(CH3NH3)2NaRuBr6 [C2/m] by r²SCAN+rVV10 => 300 K effective density of valence-band states NV 1.3e+20 per cm³, splitting between the top valence band and the next same-spin band 0.03 eV, energy offset to the valence-band maximum of the other spin channel 0.34 eV
rhombohedral Ba4CoRe2O12 (barium cobalt rhenium oxide) [R-3m] by r²SCAN+U => 300 K effective density of valence-band states NV 3.9e+20 per cm³, splitting between the top valence band and the next same-spin band 0.10 eV, energy offset to the valence-band maximum of the other spin channel 0.47 eV
KCrV2O7 [P2/c] by r²SCAN+U => 300 K effective density of valence-band states NV 1.4e+21 per cm³, splitting between the top valence band and the next same-spin band 0.00 eV, energy offset to the valence-band maximum of the other spin channel 1.10 eV
tetragonal Fe2AlO4 (iron aluminum oxide) [P4122] by r²SCAN+U => 300 K effective density of valence-band states NV 1.8e+20 per cm³, splitting between the top valence band and the next same-spin band 0.00 eV, energy offset to the valence-band maximum of the other spin channel 1.36 eV
cubic TaP2O7 [Pa-3] by r2SCAN meta-GGA => 300 K effective density of valence-band states NV 1e+21 per cm³, splitting between the top valence band and the next same-spin band 0.00 eV
rhombohedral NiMn5P6O24 [R3] by r²SCAN+U => 300 K effective density of valence-band states NV 5e+20 per cm³, splitting between the top valence band and the next same-spin band 0.00 eV, energy offset to the valence-band maximum of the other spin channel 0.36 eV
monoclinic Cu3Mg3As4O16 [P21/c] by r2SCAN meta-GGA => 300 K effective density of valence-band states NV 6.5e+20 per cm³, splitting between the top valence band and the next same-spin band 0.00 eV, energy offset to the valence-band maximum of the other spin channel 0.32 eV
tetragonal Co3ZnCa8Si8O28 [P-4] by r²SCAN+U => 300 K effective density of valence-band states NV 8.2e+20 per cm³, splitting between the top valence band and the next same-spin band 0.00 eV, energy offset to the valence-band maximum of the other spin channel 0.04 eV
trigonal CsRbNpBr6 (cesium rubidium neptunium bromide) [P-31c] by r²SCAN+rVV10 => 300 K effective density of valence-band states NV 4.2e+20 per cm³, splitting between the top valence band and the next same-spin band 0.00 eV, energy offset to the valence-band maximum of the other spin channel 0.48 eV
alpha-BaV2P4O14 by r²SCAN+U => 300 K effective density of valence-band states NV 6.3e+20 per cm³, splitting between the top valence band and the next same-spin band 0.00 eV, energy offset to the valence-band maximum of the other spin channel 0.22 eV
Ce2USe5 [Pnma] by r²SCAN+rVV10 => 300 K effective density of valence-band states NV 1.1e+20 per cm³, splitting between the top valence band and the next same-spin band 0.00 eV, energy offset to the valence-band maximum of the other spin channel 0.65 eV
LiMn2Cr3O8 [R3m] by r²SCAN+U => 300 K effective density of valence-band states NV 2.1e+20 per cm³, splitting between the top valence band and the next same-spin band 0.12 eV, energy offset to the valence-band maximum of the other spin channel 0.28 eV